Simulation summary

HSE06+D3(BJ) run on K2ThBr6 in P-31m (remark: without LO-TO splitting) finished: top zone-centre optical mode = 181 cm⁻¹
PBEsol run on Cu2CdGeSeTe3 in Cm, +1.5% (001) biaxial strain finished: lowest zone-center optical phonon frequency (negative if imaginary) = 41.75 cm⁻¹
r2SCAN run on Zn2ZrO4 in Imma finished: electron effective mass = 0.36 mₑ
HSE06 run on Rb2CrBr4 in I4/mmm finished: magnetization M = 0.57 Bohr magnetons per atom